{"formula": "PbSnS3", "sg": "C2/m", "xc": "G0W0 from r2SCAN (with r2SCAN's spin-orbit coupling added)", "smallest direct bandgap in single-shot GW (G₀W₀) with spin–orbit effects [eV]": 1.76, "theoretical energy difference between the lowest direct and fundamental quasiparticle gaps (G₀W₀ including spin–orbit coupling) [eV]": 0.04}
{"formula": "Ba(HF2)F", "sg": "P42/mnm", "xc": "G0W0 from r2SCAN (with r2SCAN's spin-orbit coupling added)", "smallest direct bandgap in single-shot GW (G₀W₀) with spin–orbit effects [eV]": 9.95, "theoretical energy difference between the lowest direct and fundamental quasiparticle gaps (G₀W₀ including spin–orbit coupling) [eV]": 0.00}
{"formula": "La2MgZrO6", "sg": "Fm-3m", "xc": "G0W0 from r2SCAN (with r2SCAN's spin-orbit coupling added)", "smallest direct bandgap in single-shot GW (G₀W₀) with spin–orbit effects [eV]": 4.45, "theoretical energy difference between the lowest direct and fundamental quasiparticle gaps (G₀W₀ including spin–orbit coupling) [eV]": 0.00}
{"formula": "ZnTaO3F", "sg": "Pc", "xc": "G0W0 from r2SCAN (with r2SCAN's spin-orbit coupling added)", "smallest direct bandgap in single-shot GW (G₀W₀) with spin–orbit effects [eV]": 6.44, "theoretical energy difference between the lowest direct and fundamental quasiparticle gaps (G₀W₀ including spin–orbit coupling) [eV]": 0.36}